Computed values

Nb diffusion along the Σ7 (21-30)[0001] symmetric tilt grain boundary in hcp Ru by RPBE (remark: the same calculation in r2SCAN missed its lab check) → Nb–V pair migration energy along [0001] (Ru sites) 2.17 eV, Nb–V pair migration energy along [4-510] (Ru sites) 2.68 eV